Task: estimate the r2SCAN meta-GGA result for Zr4Ir4SiGe3 (Pm).
Answer: average volume per atom 17 Å³/atom

Task: estimate the r2SCAN meta-GGA result for a neutral Pd vacancy (next to 4 Cu, 4 Pd and 4 Sn) in Pd4Cu3Sn2 (C2/m) (36-atom cell, from the pure elements).
Answer: formation energy 1.2 eV